Calculated properties

PdSn₄ (P4/nbm, No. 125) by r2SCAN => DOS at EF with SOC 0.43 per eV per atom
Cs₃Te₂S (P6̄2m, No. 189) by r2SCAN+rVV10 => cell volume per atom 47.6 Å3/atom
C13H13BrN2O5 (P21) by HSE06 => theoretical minimum direct band gap 3.39 eV, theoretical electronic band gap Eg with SOC included 3.35 eV
CaRhGe₂ (Cmcm, No. 63) by r2SCAN => mean Ca Bader volume 13.5 Å^3, mean Rh Bader volume 20.5 Å^3, mean Ge Bader volume 20.7 Å^3